First-principles data

- SrAl2O4 (P21): r2SCAN+D3(BJ) total (electronic + ionic) dielectric constant 8.6
- Tl3ClBr2 (P-3m1): GGA-PBEsol total (electronic + ionic) dielectric constant 19.3
- Ti$_2$HfMg$_3$N$_6$ (C2/m, monoclinic): GGA-PBEsol (remark: doubtful) total (electronic + ionic) dielectric constant 403.5
- TaBiBa$_2$O$_6$ (R$\bar{3}$, rhombohedral), at 10 GPa: GGA-PBEsol total (electronic + ionic) dielectric constant 47.7